{"formula": "ordered Cd0.25Zn0.75Te", "sg": "Cm", "xc": "WC", "conduction-band effective mass [m0]": 0.08}
{"formula": "ordered In0.5Ga0.5N", "sg": "P3m1", "xc": "PBE", "conduction-band effective mass [m0]": 0.06}
{"formula": "PbZnS2", "sg": "P3m1", "xc": "PBEsol", "conduction-band effective mass [m0]": 0.41}
{"formula": "Mg4ZrSnO8", "sg": "P2/m", "case": "+3% (001) biaxial strain", "xc": "rev-vdW-DF2", "conduction-band effective mass [m0]": 0.38}
{"formula": "YNbO4", "sg": "P21", "case": "+2.25% uniaxial strain along [001], other dimensions held", "xc": "r²SCAN", "conduction-band effective mass [m0]": 1.93}
{"formula": "ScGe2SbTe5", "sg": "P3m1", "case": "+3% (0001) biaxial strain", "xc": "GLLB-SC", "remark": "doubtful", "conduction-band effective mass [m0]": 0.35}
{"formula": "silver aluminum disulfide", "sg": "P3m1", "case": "-1% strain applied along the [1-100] axis", "xc": "PBEsol", "remark": "doubtful", "conduction-band effective mass [m0]": 0.37}
{"formula": "Sr3HfTi2O9", "sg": "P4/mmm", "case": "+0.5% (100) biaxial strain", "xc": "PBEsol", "conduction-band effective mass [m0]": 0.61}
{"formula": "Sr2OCl2", "sg": "Cmmm", "case": "under an applied pressure of 3 GPa", "xc": "r²SCAN", "conduction-band effective mass [m0]": 0.62}
{"formula": "ordered MoS1.5Se0.5", "sg": "P3m1", "case": "+1.5% (0001) biaxial strain", "xc": "LDA", "conduction-band effective mass [m0]": 0.61}
{"formula": "yavapaiite-type BaSnP2O8", "case": "-4.5% strain applied along the [010] axis", "xc": "PBE+D3", "conduction-band effective mass [m0]": 0.69}
{"formula": "octalithium plumbate", "sg": "R-3", "case": "-0.8% strain applied along the [0001] axis", "xc": "PBE", "conduction-band effective mass [m0]": 0.70}
{"formula": "Na2PtO2", "sg": "Immm", "xc": "PBE", "conduction-band effective mass [m0]": 0.88}
{"formula": "Hf2SnO6", "sg": "I4/mmm", "case": "under an applied pressure of 4 GPa", "xc": "GLLB-SC", "conduction-band effective mass [m0]": 0.40}
{"formula": "Cs2FeGaS4", "sg": "C2", "xc": "WC", "remark": "doubtful", "conduction-band effective mass [m0]": 3.68}
{"formula": "Hf2ZrSiO8", "sg": "I-4m2", "case": "on the lattice of Hf2TiSiO8", "xc": "LAK", "conduction-band effective mass [m0]": 0.68}